DFT results

4H-SiC (space group P63mc), interstitial W, in its lowest form at each charge | DD-r²SCAN (remark: not checked against measurements) | defect relaxation volume in charge state +1 at EF = E_VBM: 15.3 Å3 | charge-state +1 relaxation volume, Fermi level pinned to the conduction band edge: 15.8 Å3 | ∂E^f/∂ε_biax, (001) plane, tensile ε > 0, q = +1, EF = VBM: -550 meV/% | dE^f/dε under [100] uniaxial tension, charge state +1, EF = EV: -219 meV/%